DFT (PBE) predicts that Ni1 Pd1 Si4 in R-3m, rhombohedral has a mean density of states in a window of roughly ±0.2 eV centred on E_F of 0.342 states/eV per atom. PBEsol+U+D3(BJ) gives Cu5 Li3 O4 in C2, monoclinic an electron effective mass m* of 1.77 m₀.